DFT (PBEsol) predicts that wurtzite AlN with Ca on 4.17% of the cation sites and O on 4.17% of the anion sites (stress-free, one quasi-random Al46Ca2N46O2 cell, uniform polarization reversal through the layered hexagonal structure) (remark: the same calculation in r2SCAN+rVV10 missed its lab check; real films switch at far lower fields) has a forward-switching intrinsic E<sub>c</sub>, from the steepest gradient of the energy–polarization path of 24.8 MV/cm and an E<sub>c</sub> (intrinsic, max. path slope, backward) of 25.1 MV/cm. DFT (PBEsol) gives polar orthorhombic (Pca21) Hf0.5Zr0.5O2 with Ca on 6.25% of the cation sites and compensating vacancies on 3.12% of the O sites (stress-free, one quasi-random Hf15Zr15Ca2O62 cell, uniform polarization reversal with the polar and spacer layers swapping roles) (remark: the same calculation in r2SCAN+rVV10 missed its lab check; real films switch at far lower fields) a forward-switching intrinsic E<sub>c</sub>, from the steepest gradient of the energy–polarization path of 7.6 MV/cm and an E<sub>c</sub> (intrinsic, max. path slope, backward) of 3.4 MV/cm. r2SCAN meta-GGA gives the polar Pca2₁ phase of ZrO<sub>2</sub> with 25 cat.% Sn (stress-free, one quasi-random Zr24Sn8O64 cell, uniform polarization reversal with oxygen crossing the cation planes, through Pbcm) (remark: the same calculation in r2SCAN+rVV10 missed its lab check; real films switch at far lower fields) a forward-switching intrinsic E<sub>c</sub>, from the steepest gradient of the energy–polarization path of 14.2 MV/cm and an E<sub>c</sub> (intrinsic, max. path slope, backward) of 13.9 MV/cm. DFT (PBEsol) gives wurtzite AlN alloyed with La at 4.17% of the cation sites (stress-free, one quasi-random Al46La2N48 cell, uniform polarization reversal through the layered hexagonal structure) (remark: the same calculation in r2SCAN+rVV10 missed its lab check; real films switch at far lower fields) a forward-switching intrinsic E<sub>c</sub>, from the steepest gradient of the energy–polarization path of 28.2 MV/cm and an E<sub>c</sub> (intrinsic, max. path slope, backward) of 28.3 MV/cm. r2SCAN+rVV10 gives polar orthorhombic (Pca21) HfO2 with Sr on 3.12% of the cation sites and compensating vacancies on 1.56% of the O sites ((111) film at -1% biaxial strain, one quasi-random Hf31SrO63 cell, uniform polarization reversal through the tetragonal structure) (remark: this method missed its lab check; the tetragonal structure is distorted; real films switch at far lower fields) a forward-switching intrinsic E<sub>c</sub>, from the steepest gradient of the energy–polarization path of 20.3 MV/cm and an E<sub>c</sub> (intrinsic, max. path slope, backward) of 13.4 MV/cm. r2SCAN meta-GGA predicts that polar Pca2₁ HfO<sub>2</sub> containing Mn on 6.25% of cation sites together with compensating O-site vacancies on 3.12% of O sites (stress-free, one quasi-random Hf30Mn2O62 cell, uniform polarization reversal through the tetragonal structure) (remark: the same calculation in r2SCAN+rVV10 missed its lab check; real films switch at far lower fields) has a forward-switching intrinsic E<sub>c</sub>, from the steepest gradient of the energy–polarization path of 14.3 MV/cm and an E<sub>c</sub> (intrinsic, max. path slope, backward) of 9.4 MV/cm. r2SCAN+rVV10 gives wurtzite-type AlN ((0001) film at -1% biaxial strain, uniform polarization reversal through the layered hexagonal structure) (remark: this method missed its lab check; real films switch at far lower fields) a forward-switching intrinsic E<sub>c</sub>, from the steepest gradient of the energy–polarization path of 44.6 MV/cm and an E<sub>c</sub> (intrinsic, max. path slope, backward) of 45.0 MV/cm. DFT (PBEsol) gives wurtzite Al0.67Sc0.33N with Y on 4.17% of the cation sites (stress-free, one quasi-random Al30Sc16Y2N48 cell, uniform polarization reversal through the layered hexagonal structure) (remark: the same calculation in r2SCAN+rVV10 missed its lab check; real films switch at far lower fields) a forward-switching intrinsic E<sub>c</sub>, from the steepest gradient of the energy–polarization path of 8.7 MV/cm and an E<sub>c</sub> (intrinsic, max. path slope, backward) of 9.3 MV/cm. DFT-LDA gives orthorhombic Pca2_1 ZrO<sub>2</sub> with Al and Sc on 3.12% and 3.12% of the cation sites and compensating V_O on 1.56% of the O sites (stress-free, one quasi-random Zr30AlScO63 cell, uniform polarization reversal with oxygen crossing the cation planes, through Pbcm) (remark: the same calculation in r2SCAN+rVV10 missed its lab check; real films switch at far lower fields) a forward-switching intrinsic E<sub>c</sub>, from the steepest gradient of the energy–polarization path of 14.8 MV/cm and an E<sub>c</sub> (intrinsic, max. path slope, backward) of 14.6 MV/cm. r2SCAN+rVV10 predicts that polar orthorhombic (Pca21) Hf0.5Zr0.5O2 with Mg on 3.12% of the cation sites and compensating vacancies on 1.56% of the O sites ((001) film at 0% biaxial strain, one quasi-random Zr16Hf15MgO63 cell, uniform polarization reversal with oxygen crossing the cation planes, through Pbcm) (remark: this method missed its lab check; real films switch at far lower fields) has a forward-switching intrinsic E<sub>c</sub>, from the steepest gradient of the energy–polarization path of 15.7 MV/cm and an E<sub>c</sub> (intrinsic, max. path slope, backward) of 15.7 MV/cm. r2SCAN meta-GGA predicts that polar Pca2₁ Hf<sub>0.5</sub>Zr<sub>0.5</sub>O<sub>2</sub> containing Zn on 3.12% of cation sites together with compensating O-site vacancies on 1.56% of O sites (stress-free, one quasi-random Zr16Hf15ZnO63 cell, uniform polarization reversal through the tetragonal structure) (remark: the same calculation in r2SCAN+rVV10 missed its lab check; real films switch at far lower fields) has a forward-switching intrinsic E<sub>c</sub>, from the steepest gradient of the energy–polarization path of 10.7 MV/cm and an E<sub>c</sub> (intrinsic, max. path slope, backward) of 10.0 MV/cm. r2SCAN meta-GGA gives wurtzite GaN with B on 16.7% of the cation sites ((0001) film at -3% biaxial strain, one quasi-random Ga40B8N48 cell, uniform polarization reversal through the layered hexagonal structure) (remark: the same calculation in r2SCAN+rVV10 missed its lab check; real films switch at far lower fields) a forward-switching intrinsic E<sub>c</sub>, from the steepest gradient of the energy–polarization path of 44.7 MV/cm and an E<sub>c</sub> (intrinsic, max. path slope, backward) of 42.7 MV/cm. DFT-LDA gives the polar Pca2₁ phase of HfO<sub>2</sub> with 9.38 cat.% Ce (stress-free, one quasi-random Hf29Ce3O64 cell, uniform polarization reversal with oxygen crossing the cation planes, through Pbcm) (remark: the same calculation in r2SCAN+rVV10 missed its lab check; real films switch at far lower fields) a forward-switching intrinsic E<sub>c</sub>, from the steepest gradient of the energy–polarization path of 18.2 MV/cm and an E<sub>c</sub> (intrinsic, max. path slope, backward) of 18.0 MV/cm. DFT-LDA predicts that polar orthorhombic (Pca21) HfO2 with Ta on 6.25% of the cation sites and N on 3.12% of the anion sites (stress-free, one quasi-random Hf30Ta2O62N2 cell, uniform polarization reversal through the tetragonal structure) (remark: the same calculation in r2SCAN+rVV10 missed its lab check; the tetragonal structure is distorted; real films switch at far lower fields) has a forward-switching intrinsic E<sub>c</sub>, from the steepest gradient of the energy–polarization path of 19.4 MV/cm and an E<sub>c</sub> (intrinsic, max. path slope, backward) of 21.3 MV/cm. DFT-LDA predicts that polar Pca2₁ HfO<sub>2</sub> containing Yb on 6.25% of cation sites together with compensating O-site vacancies on 1.56% of O sites (stress-free, one quasi-random Hf30Yb2O63 cell, uniform polarization reversal with oxygen crossing the cation planes, through Pbcm) (remark: the same calculation in r2SCAN+rVV10 missed its lab check; real films switch at far lower fields) has a forward-switching intrinsic E<sub>c</sub>, from the steepest gradient of the energy–polarization path of 19.7 MV/cm and an E<sub>c</sub> (intrinsic, max. path slope, backward) of 18.9 MV/cm. r2SCAN+rVV10 gives polar orthorhombic (Pca21) ZrO2 with Ba on 3.12% of the cation sites and compensating vacancies on 1.56% of the O sites ((001) film at +2% biaxial strain, one quasi-random Zr31BaO63 cell, uniform polarization reversal with the polar and spacer layers swapping roles) (remark: this method missed its lab check; real films switch at far lower fields) a forward-switching intrinsic E<sub>c</sub>, from the steepest gradient of the energy–polarization path of 15.1 MV/cm and an E<sub>c</sub> (intrinsic, max. path slope, backward) of 11.7 MV/cm. DFT (PBEsol) gives polar Pca2₁ HfO<sub>2</sub> containing Fe on 6.25% of cation sites together with compensating O-site vacancies on 1.56% of O sites (stress-free, one quasi-random Hf30Fe2O63 cell, uniform polarization reversal with oxygen crossing the cation planes, through Pbcm) (remark: the same calculation in r2SCAN+rVV10 missed its lab check; real films switch at far lower fields) a forward-switching intrinsic E<sub>c</sub>, from the steepest gradient of the energy–polarization path of 16.1 MV/cm and an E<sub>c</sub> (intrinsic, max. path slope, backward) of 15.9 MV/cm. r2SCAN meta-GGA gives the polar Pca2₁ phase of HfO<sub>2</sub> with 6.25 cat.% Ce ((001) film at -1% biaxial strain, one quasi-random Hf30Ce2O64 cell, uniform polarization reversal with oxygen crossing the cation planes, through Pbcm) (remark: the same calculation in r2SCAN+rVV10 missed its lab check; real films switch at far lower fields) a forward-switching intrinsic E<sub>c</sub>, from the steepest gradient of the energy–polarization path of 20.2 MV/cm and an E<sub>c</sub> (intrinsic, max. path slope, backward) of 20.3 MV/cm. DFT-LDA gives polar Pca2₁ Hf<sub>0.5</sub>Zr<sub>0.5</sub>O<sub>2</sub> containing Ga on 12.5% of cation sites together with compensating O-site vacancies on 3.12% of O sites (stress-free, one quasi-random Hf14Zr14Ga4O62 cell, uniform polarization reversal with oxygen crossing the cation planes, through Pbcm) (remark: the same calculation in r2SCAN+rVV10 missed its lab check; includes an atom's hop to another site; real films switch at far lower fields) a forward-switching intrinsic E<sub>c</sub>, from the steepest gradient of the energy–polarization path of 16.6 MV/cm and an E<sub>c</sub> (intrinsic, max. path slope, backward) of 13.9 MV/cm. r2SCAN+rVV10 gives polar Pca2₁ ZrO<sub>2</sub> containing Sr on 3.12% of cation sites together with compensating O-site vacancies on 1.56% of O sites ((111) film at -2% biaxial strain, one quasi-random Zr31SrO63 cell, uniform polarization reversal through the tetragonal structure) (remark: this method missed its lab check; real films switch at far lower fields) a forward-switching intrinsic E<sub>c</sub>, from the steepest gradient of the energy–polarization path of 8.1 MV/cm and an E<sub>c</sub> (intrinsic, max. path slope, backward) of 5.7 MV/cm. r2SCAN+rVV10 predicts that polar o-ZrO<sub>2</sub> co-doped on the cation sublattice with Y (6.25%) and Ta (6.25%) (stress-free, one quasi-random Zr28Y2Ta2O64 cell, uniform polarization reversal with the polar and spacer layers swapping roles) (remark: this method missed its lab check; another path to the same state is lower; real films switch at far lower fields) has a forward-switching intrinsic E<sub>c</sub>, from the steepest gradient of the energy–polarization path of 13.3 MV/cm and an E<sub>c</sub> (intrinsic, max. path slope, backward) of 14.4 MV/cm. r2SCAN+rVV10 predicts that O-deficient orthorhombic Pca2_1 ZrO<sub>2</sub> with uncompensated vacancies on 4.69% of the O sites (stress-free, Zr32O61 cell, uniform polarization reversal with oxygen crossing the cation planes, through Pbcm) (remark: this method missed its lab check; real films switch at far lower fields) has a forward-switching intrinsic E<sub>c</sub>, from the steepest gradient of the energy–polarization path of 11.3 MV/cm and an E<sub>c</sub> (intrinsic, max. path slope, backward) of 11.2 MV/cm. DFT (PBEsol) predicts that wurtzite AlN with Sc on 8.33% of the cation sites ((0001) film at -1% biaxial strain, one quasi-random Al44Sc4N48 cell, uniform polarization reversal through the layered hexagonal structure) (remark: the same calculation in r2SCAN+rVV10 missed its lab check; real films switch at far lower fields) has a forward-switching intrinsic E<sub>c</sub>, from the steepest gradient of the energy–polarization path of 36.4 MV/cm and an E<sub>c</sub> (intrinsic, max. path slope, backward) of 36.3 MV/cm. DFT (PBEsol) predicts that o-ZrO<sub>2</sub> (Pca2₁, polar) ((111) film at -2% biaxial strain, uniform polarization reversal with oxygen crossing the cation planes, through Pbcm) (remark: the same calculation in r2SCAN+rVV10 missed its lab check; real films switch at far lower fields) has a forward-switching intrinsic E<sub>c</sub>, from the steepest gradient of the energy–polarization path of 13.4 MV/cm and an E<sub>c</sub> (intrinsic, max. path slope, backward) of 13.4 MV/cm. DFT (PBEsol) predicts that the polar Pca2₁ phase of Hf<sub>0.5</sub>Zr<sub>0.5</sub>O<sub>2</sub> with 9.38 cat.% Ce (stress-free, one quasi-random Zr15Hf14Ce3O64 cell, uniform polarization reversal through the tetragonal structure) (remark: the same calculation in r2SCAN+rVV10 missed its lab check; real films switch at far lower fields) has a forward-switching intrinsic E<sub>c</sub>, from the steepest gradient of the energy–polarization path of 10.4 MV/cm and an E<sub>c</sub> (intrinsic, max. path slope, backward) of 9.9 MV/cm. DFT-LDA gives the polar Pca2₁ phase of HfO<sub>2</sub> with 6.25 cat.% Si ((001) film at +1% biaxial strain, one quasi-random Hf30Si2O64 cell, uniform polarization reversal with oxygen crossing the cation planes, through Pbcm) (remark: the same calculation in r2SCAN+rVV10 missed its lab check; the polar phase is strongly distorted; real films switch at far lower fields) a forward-switching intrinsic E<sub>c</sub>, from the steepest gradient of the energy–polarization path of 22.4 MV/cm and an E<sub>c</sub> (intrinsic, max. path slope, backward) of 23.6 MV/cm. r2SCAN+rVV10 predicts that cation–anion codoped Pca2₁ HfO<sub>2</sub> (Ta on 12.5% of cation sites, N on 6.25% of anion sites) (stress-free, one quasi-random Hf28Ta4O60N4 cell, uniform polarization reversal through the tetragonal structure) (remark: this method missed its lab check; the tetragonal structure is distorted; real films switch at far lower fields) has a forward-switching intrinsic E<sub>c</sub>, from the steepest gradient of the energy–polarization path of 16.8 MV/cm and an E<sub>c</sub> (intrinsic, max. path slope, backward) of 17.7 MV/cm. DFT (PBEsol) gives orthorhombic Pca2_1 ZrO<sub>2</sub> with La and Gd on 3.12% and 3.12% of the cation sites and compensating V_O on 1.56% of the O sites (stress-free, one quasi-random Zr30LaGdO63 cell, uniform polarization reversal through the tetragonal structure) (remark: the same calculation in r2SCAN+rVV10 missed its lab check; real films switch at far lower fields) a forward-switching intrinsic E<sub>c</sub>, from the steepest gradient of the energy–polarization path of 7.6 MV/cm and an E<sub>c</sub> (intrinsic, max. path slope, backward) of 5.2 MV/cm. r2SCAN+rVV10 predicts that wurtzite-type AlN with calcium substituted on 25% and zirconium on 25% of the cation sites (stress-free, one quasi-random Al24Ca12Zr12N48 cell, uniform polarization reversal through the layered hexagonal structure) (remark: this method missed its lab check; real films switch at far lower fields) has a forward-switching intrinsic E<sub>c</sub>, from the steepest gradient of the energy–polarization path of 13.0 MV/cm and an E<sub>c</sub> (intrinsic, max. path slope, backward) of 12.9 MV/cm. r2SCAN+rVV10 gives polar orthorhombic (Pca21) HfO2 with Ca on 3.12% of the cation sites and compensating vacancies on 1.56% of the O sites ((111) film at +1% biaxial strain, one quasi-random Hf31CaO63 cell, uniform polarization reversal through the tetragonal structure) (remark: this method missed its lab check; the tetragonal structure is no minimum here, so the path may pass by others; real films switch at far lower fields) a forward-switching intrinsic E<sub>c</sub>, from the steepest gradient of the energy–polarization path of 14.5 MV/cm and an E<sub>c</sub> (intrinsic, max. path slope, backward) of 12.1 MV/cm. DFT-LDA gives wurtzite GaN alloyed with In at 33.3% of the cation sites ((0001) film at +2% biaxial strain, one quasi-random Ga32In16N48 cell, uniform polarization reversal through the layered hexagonal structure) (remark: the same calculation in r2SCAN+rVV10 missed its lab check; real films switch at far lower fields) a forward-switching intrinsic E<sub>c</sub>, from the steepest gradient of the energy–polarization path of 34.0 MV/cm and an E<sub>c</sub> (intrinsic, max. path slope, backward) of 34.4 MV/cm. DFT (PBEsol) gives orthorhombic Pca2_1 Hf<sub>0.5</sub>Zr<sub>0.5</sub>O<sub>2</sub> with Gd and Si on 12.5% and 6.25% of the cation sites and compensating V_O on 3.12% of the O sites (stress-free, one quasi-random Hf13Zr13Gd4Si2O62 cell, uniform polarization reversal with oxygen crossing the cation planes, through Pbcm) (remark: the same calculation in r2SCAN+rVV10 missed its lab check; a more distorted form of the stress-free polar phase is lower; real films switch at far lower fields) a forward-switching intrinsic E<sub>c</sub>, from the steepest gradient of the energy–polarization path of 21.7 MV/cm and an E<sub>c</sub> (intrinsic, max. path slope, backward) of 27.2 MV/cm.